H-passivated Si(001)-2×1, loss peak (mostly the Si-H stretch of SiH bonded to two Si and Sn) in the infrared difference spectrum (after less before, reacting groups only, field normal to the surface, 20 cm-1 line width) of the step H* + H* → H2(g) (at neighbouring atoms of two dimers in one row (Si-H and Sn-H)), lateral cell size 2.4 nm²
functional: r2SCAN+rVV10
remark: the product may have lower forms
harmonic wavenumber: 2157 cm-1

β-Si3N4(0001) with 6.0 NH2 and 6.0 NH per nm², band of the Si-N stretch of NH2 bonded to Hf and Si (one mode per cell) at the reacting site after the step N-Hf(NH2)(NMe2)2* + NH3 → N-Hf(NH2)2(NMe2)* + HNMe2 (earlier: Hf(NMe2)4 binds at N-H and loses NMe2 as HNMe2, then NH3 replaces the grafted group's NMe2 with NH2, releasing HNMe2), 1.5 nm² cell
functional: r2SCAN+rVV10
remark: such values missed their lab check in r2SCAN+rVV10; the product may have lower forms
harmonic wavenumber: 797 cm-1
harmonic wavenumber with D in place of H: 775 cm-1

hydroxyl-terminated bixbyite Y2O3(111) with 3.1 bridging OH groups per square nanometer, band of the Y-O stretch of O bonded to Mo and Y (mixed with the Mo-Cl stretch of Cl bonded to Mo; one mode per cell) at the reacting site after the step O-H* + MoO2Cl2 → O-MoO2Cl* + HCl, lateral cell size 1.9 nm²
functional: GGA-PBEsol
remark: such values missed their lab check in r2SCAN+rVV10; the product may have lower forms
harmonic wavenumber: 333 cm-1

α-cristobalite SiO2(101) slab bearing 4.9 single silanols (≡Si-OH) per square nanometer of surface, band of the O-H stretch of OH bonded to Hf (one mode per cell) at the reacting site after the step Hf-O-H* + AlMe3 → Hf-O-AlMe2* + CH4 (earlier: HfCl4 binds at O-H and loses Cl as HCl, then H2O replaces the grafted group's Cl with OH, releasing HCl (three times)), lateral cell size 1.6 nm²
functional: rev-vdW-DF2
remark: such values missed their lab check in r2SCAN+rVV10; the product may have lower forms
harmonic wavenumber: 3736 cm-1

C (No. 227), sulfur substitutional neighboring a sulfur substitutional, charge 0, C2h but nearly D3d symmetry, local vibrational mode: the only one
functional: r²SCAN
harmonic wavenumber: 1381 cm-1
harmonic wavenumber (³⁴S in place of ³²S at both of the defect's S): 1370 cm-1

bare W(110), band of the C-O stretch of O bonded to C and two W (the lower in wavenumber of 2 such; one mode per cell) at the reacting site after the step Mo(CO)6 → Mo(CO)5* + CO*, 1.1 nm² cell
functional: rev-vdW-DF2
remark: such values missed their lab check in r2SCAN+rVV10; the product may have lower forms
harmonic wavenumber: 961 cm-1

amorphous Si2N2O at surface coverages of 1.7 nm⁻² for NH2, 3.4 nm⁻² for OH and 3.4 nm⁻² for NH, band of the Si-O stretch of OH bonded to Si (the higher in wavenumber of 2 such; 3 modes per cell), lateral cell size 1.2 nm²
functional: r2SCAN+rVV10
remark: such values missed their lab check in r2SCAN+rVV10; one small patch, and a learned potential made the glass
harmonic wavenumber (intensity-weighted mean): 958 cm-1

ruthenium(0001) carrying a quarter monolayer of oxygen in hcp hollows, (2×2), band of the antisymmetric deformation of CH3 bonded to O (2 modes per cell) at the reacting site after the step MeOH → OMe* + H* (MeOH dissociates at a bond to H), lateral cell size 1.0 nm²
functional: GGA-PBEsol
remark: such values missed their lab check in r2SCAN+rVV10; the product may have lower forms
harmonic wavenumber (intensity-weighted mean): 1399 cm-1